DFT results

ωB97M-V/SMD//B3LYP-D4 predicts that the initial intermediate in the rupture of the Si-N bond of Si(NH2)2(OH)-NHSiH3, a molecular model of silicon nitride, by the OH⁻ anion in water (4 further explicit waters, etchant at 1 mol/L, associative path; at this point: adduct) has a Si-N Wiberg bond order (bond to the leaving group) of 0.71, an intrinsic atomic orbital charge on the central Si of 1.74 e and an intrinsic atomic orbital charge on the leaving N of -1.18 e.

ωB97M-V/SMD//B3LYP-D4 gives the fourth intermediate in the aqueous cleavage of the Si-N bond of Si(NHSiH3)F2-NHSiH3 (a cluster model of silicon nitride) by HF2⁻ with NH4⁺ (3 further explicit waters, etchant at 1 mol/L, its parts already together, associative path; at this point: adduct) a Si-N Wiberg bond order (bond to the leaving group) of 0.40, an intrinsic atomic orbital charge on the central Si of 1.91 e and an intrinsic atomic orbital charge on the leaving N of -0.93 e.

ωB97M-V/SMD//B3LYP-D4 gives the first intermediate in the aqueous cleavage of the Si-N bond of Si(OH)-NH at a corner of the cage Si4(NH)6, whose other corners bear H (a cluster model of silicon nitride) by H3PO4 (3 further explicit waters, etchant at 1 mol/L, associative path; at this point: adduct) a Si-N Wiberg bond order (bond to the leaving group) of 0.33, an intrinsic atomic orbital charge on the central Si of 1.76 e and an intrinsic atomic orbital charge on the leaving N of -0.96 e.

ωB97M-V/SMD//B3LYP-D4 gives the fifth intermediate in the aqueous cleavage of the Si-N bond of Si(NH2)2(OH)-NHSiH3 (a cluster model of silicon nitride) by HF (6 further explicit waters, etchant at 1 mol/L, associative path; at this point: adduct) a Si-N Wiberg bond order (bond to the leaving group) of 0.43, an intrinsic atomic orbital charge on the central Si of 1.80 e, an intrinsic atomic orbital charge on the leaving N of -0.93 e and a Si-F Wiberg bond order (new bond) of 0.47.

ωB97M-V/SMD//B3LYP-D4 gives the initial intermediate in the rupture of the Si-N bond of Si(NH2)3-NH2, a molecular model of silicon nitride, by the OH⁻ anion in water (2 further explicit waters, etchant at 1 mol/L, associative path; at this point: adduct) a Si-N Wiberg bond order (bond to the leaving group) of 0.65, an intrinsic atomic orbital charge on the central Si of 1.69 e, an intrinsic atomic orbital charge on the leaving N of -1.00 e and a Si-O Wiberg bond order (new bond) of 0.51.

ωB97M-V/SMD//B3LYP-D4 predicts that the fifth transition state in the aqueous cleavage of the Si-N bond of Si(NH2)F2-NHSiH3 (a cluster model of silicon nitride) by water (helped by NH3) (3 further explicit waters, etchant at 1 mol/L, associative path; at this point: H transfer) has a Si-N Wiberg bond order (bond to the leaving group) of 0.54, an intrinsic atomic orbital charge on the central Si of 1.85 e and an intrinsic atomic orbital charge on the leaving N of -1.06 e.

ωB97M-V/SMD//B3LYP-D4 predicts that the third intermediate in the aqueous cleavage of the Si-N bond of SiF3-N(SiH3)2 (a cluster model of silicon nitride) by water (6 further explicit waters, in pure water, associative path; at this point: adduct) has a Si-N Wiberg bond order (bond to the leaving group) of 0.43, an intrinsic atomic orbital charge on the central Si of 1.99 e, an intrinsic atomic orbital charge on the leaving N of -1.11 e and a Si-O Wiberg bond order (new bond) of 0.77.

ωB97M-V/SMD//B3LYP-D4 gives the fourth intermediate in the aqueous cleavage of the Si-N bond of SiF3-NHSi(CH3)3 (a cluster model of SiCN) by water (helped by H3PO4) (3 further explicit waters, etchant at 1 mol/L, associative path; at this point: adduct) a Si-N Wiberg bond order (bond to the leaving group) of 0.56, an intrinsic atomic orbital charge on the central Si of 1.98 e, an intrinsic atomic orbital charge on the leaving N of -0.94 e and a Si-O Wiberg bond order (new bond) of 0.74.

ωB97M-V/SMD//B3LYP-D4 gives the third intermediate in the aqueous cleavage of the Si-N bond of Si(NHSiH3)(NH2)2-NHSiH3 (a cluster model of silicon nitride) by two HF (3 further explicit waters, etchant at 1 mol/L, its parts already together, associative path; at this point: adduct) a Si-N Wiberg bond order (bond to the leaving group) of 0.62, an intrinsic atomic orbital charge on the central Si of 1.79 e and an intrinsic atomic orbital charge on the leaving N of -1.16 e.

ωB97M-V/SMD//B3LYP-D4 gives the fifth transition state in the aqueous cleavage of the Si-N bond of SiF3-NHSiH3 (a cluster model of silicon nitride) by HF2⁻ with NH4⁺ (3 further explicit waters, etchant at 1 mol/L, its parts already together, associative path; at this point: Si-N breaks) a Si-N Wiberg bond order (bond to the leaving group) of 0.04, an intrinsic atomic orbital charge on the central Si of 2.04 e and an intrinsic atomic orbital charge on the leaving N of -1.01 e.

ωB97M-V/SMD//B3LYP-D4 gives the fourth intermediate in the aqueous cleavage of the Si-N bond of Si(NH2)2-NH in the ring Si(NH2)2NH(SiH2NH)3 (a cluster model of silicon nitride) by water (helped by H3PO4) (3 further explicit waters, etchant at 1 mol/L, associative path; at this point: adduct) a Si-N Wiberg bond order (bond to the leaving group) of 0.62, an intrinsic atomic orbital charge on the central Si of 1.69 e and an intrinsic atomic orbital charge on the leaving N of -1.15 e.

ωB97M-V/SMD//B3LYP-D4 gives the second transition state in the aqueous cleavage of the Si-N bond of Si(OSiH3)2(NH2)-NHSiH3 (a cluster model of silicon oxynitride) by HF with H3PO4 (3 further explicit waters, etchant at 1 mol/L, its parts already together, associative path; at this point: 2 H transfers) a Si-N Wiberg bond order (bond to the leaving group) of 0.64, an intrinsic atomic orbital charge on the central Si of 1.83 e and an intrinsic atomic orbital charge on the leaving N of -1.07 e.

ωB97M-V/SMD//B3LYP-D4 gives the first intermediate of silicon nitride etching in water, modelled as hydrolysis of the Si-N bond of the cluster SiF3-NHSiF3 (3 further explicit waters, in pure water, associative path; at this point: adduct) a Si-N Wiberg bond order (bond to the leaving group) of 0.71, an intrinsic atomic orbital charge on the central Si of 2.01 e, an intrinsic atomic orbital charge on the leaving N of -1.23 e and a Si-O Wiberg bond order (new bond) of 0.57.

ωB97M-V/SMD//B3LYP-D4 predicts that TS3 (Si–N bond cleavage, Si nitride model cluster Si(OH)3-NHSi(NH2)3, aqueous OH⁻ etchant) (3 further explicit waters, etchant at 1 mol/L, associative path; at this point: Si-N breaks and H transfer) has a Si-N Wiberg bond order (bond to the leaving group) of 0.21, an intrinsic atomic orbital charge on the central Si of 1.88 e and an intrinsic atomic orbital charge on the leaving N of -0.98 e.

ωB97M-V/SMD//B3LYP-D4 predicts that the second TS of Si-N bond breaking in the Si₃N₄ model cluster Si(OH)3-NHSiH3 by F⁻ in aqueous solution (6 further explicit waters, etchant at 1 mol/L, associative path; at this point: H transfer) has a Si-N Wiberg bond order (bond to the leaving group) of 0.50, an intrinsic atomic orbital charge on the central Si of 1.88 e and an intrinsic atomic orbital charge on the leaving N of -1.06 e.

ωB97M-V/SMD//B3LYP-D4 predicts that the intermediate in the aqueous cleavage of the Si-N bond of SiF3-N(SiH3)2 (a cluster model of silicon nitride) by F⁻ (no further explicit waters, etchant at 1 mol/L, associative path; at this point: adduct) has a Si-N Wiberg bond order (bond to the leaving group) of 0.72, an intrinsic atomic orbital charge on the central Si of 2.00 e and an intrinsic atomic orbital charge on the leaving N of -1.34 e.

ωB97M-V/SMD//B3LYP-D4 gives the third intermediate in the aqueous cleavage of the Si-N bond of Si(NH2)3-N(SiH3)2 (a cluster model of silicon nitride) by water (helped by acetic acid) (3 further explicit waters, etchant at 1 mol/L, associative path; at this point: adduct) a Si-N Wiberg bond order (bond to the leaving group) of 0.39, an intrinsic atomic orbital charge on the central Si of 1.72 e, an intrinsic atomic orbital charge on the leaving N of -1.12 e and a Si-O Wiberg bond order (new bond) of 0.69.

ωB97M-V/SMD//B3LYP-D4 gives the intermediate in the aqueous cleavage of the Si-N bond of Si(OH)3-NH2 (a cluster model of silicon nitride) by F⁻ (6 further explicit waters, etchant at 1 mol/L, associative path; at this point: adduct) a Si-N Wiberg bond order (bond to the leaving group) of 0.40, an intrinsic atomic orbital charge on the central Si of 1.85 e, an intrinsic atomic orbital charge on the leaving N of -0.77 e and a Si-F Wiberg bond order (new bond) of 0.46.

ωB97M-V/SMD//B3LYP-D4 gives the earliest transition state on the aqueous hydrolysis path by water for the Si-N bond of the silicon nitride cluster SiF3-N(SiH3)2 (6 further explicit waters, in pure water, associative path; at this point: Si-O forms) (remark: the vibrations don't confirm a saddle) a Si-N Wiberg bond order (bond to the leaving group) of 0.82, an intrinsic atomic orbital charge on the central Si of 2.03 e, an intrinsic atomic orbital charge on the leaving N of -1.35 e and a Si-O Wiberg bond order (forming bond) of 0.12.

ωB97M-V/SMD//B3LYP-D4 predicts that the second transition state in the aqueous cleavage of the Si-N bond of Si(OH)F2-NHSiH3 (a cluster model of silicon nitride) by two HF (3 further explicit waters, etchant at 1 mol/L, its parts already together, associative path; at this point: H transfer) has a Si-N Wiberg bond order (bond to the leaving group) of 0.61, an intrinsic atomic orbital charge on the central Si of 1.99 e and an intrinsic atomic orbital charge on the leaving N of -1.07 e.

ωB97M-V/SMD//B3LYP-D4 predicts that the third transition state for Si–N bond cleavage in SiF3-NHCH3 (SiCN cluster model) by H3PO4 in water (3 further explicit waters, etchant at 1 mol/L, associative path; at this point: Si-O forms) has a Si-N Wiberg bond order (bond to the leaving group) of 0.47, an intrinsic atomic orbital charge on the central Si of 2.00 e, an intrinsic atomic orbital charge on the leaving N of -0.63 e and a Si-O Wiberg bond order (forming bond) of 0.06.

ωB97M-V/SMD//B3LYP-D4 gives the fifth transition state in the aqueous cleavage of the Si-N bond of SiF3-NHSiH3 (a cluster model of silicon nitride) by HF2⁻ (6 further explicit waters, etchant at 1 mol/L, associative path; at this point: Si-N breaks and H transfer) a Si-N Wiberg bond order (bond to the leaving group) of 0.07, an intrinsic atomic orbital charge on the central Si of 2.02 e and an intrinsic atomic orbital charge on the leaving N of -1.00 e.